DFT results

| Compound | Case | Functional | Remark | Result |
|---|---|---|---|---|
| α-cristobalite SiO2(101) with 4.9 single silanols per nm² | C atom (in C12H31MoN4; bonded to 3 H and N; one of 4 alike) of the adsorbed product of the step O-H* + Mo(NtBu)2(NMe2)2 → O-Mo(NtBu)(NHtBu)(NMe2)2*, coverage 0.61 per nm² | r2SCAN+rVV10 | the product may have lower forms | shortest bond length C-H 1.09 Å; longest bond length C-H 1.10 Å; bond length C-N 1.45 Å; height above the adsorbate-free surface's top heavy atom 1.1 Å |
| Mo(110), with half a layer of O in threefold hollows (2×1) | C atom (bonded to 3 H and C; 2.9 Å above the adsorbate-free surface's top heavy atom) of intact adsorbed AlEt3, coverage 0.89 per nm² | r2SCAN+rVV10 | at best metastable, as a reacted form is lower | shortest bond length C-H 1.09 Å; longest bond length C-H 1.10 Å; bond length C-C 1.53 Å |
| adsorbate-free Ru (0001) facet | C atom (bonded to 2 H, N and C; C-N 1.45 Å, C-C 1.53 Å) of intact adsorbed Hf(NEtMe)4, areal coverage of 0.63 per square nanometer | r2SCAN+rVV10 | - | shortest bond length C-H 1.09 Å; longest bond length C-H 1.11 Å; height above the adsorbate-free surface's top heavy atom 5.6 Å |
| gaseous 1-dimethylamino-2-propanol (Hdmap) | C atom (bonded to 3 H and N; one of 2 alike), single molecule in vacuum | r2SCAN+rVV10 | - | shortest bond length C-H 1.09 Å; longest bond length C-H 1.10 Å; bond length C-N 1.45 Å |